Simulation summary

Crystal & Symmetry & Case & Method & Result \\
\hline
GeSeTe & - & freestanding sheet, both in-plane lattice constants changed by +0.5% & vdW-DF-cx & density of states N(E) averaged over approximately E$_F$ ± 0.2 eV 0.610 states/eV per atom; E$_{strain}$ 0.599 meV/atom; average in-plane stress (tensile positive) 0.475 N/m \\
CTe$_2$ & R$\bar{3}$c, #167 & - & r²SCAN+D3(BJ) & formation energy 1.13 eV per atom \\
Ba$_2$MnO$_3$ & P$\bar{3}$m1, #164 & - & PBEsol+DMFT & largest long-lived d-shell local moment in the paramagnetic state 4.889 Bohr magnetons; largest equal-time local magnetic moment of any d shell 4.900 Bohr magnetons \\
CsLaPbF$_6$ & P321, #150 & 40% unlike-species pairs, P3 ordering & PBEsol & E$_{rel}$ (reference: P3 ordering, 60% unlike pairs) 7.193 meV/atom \\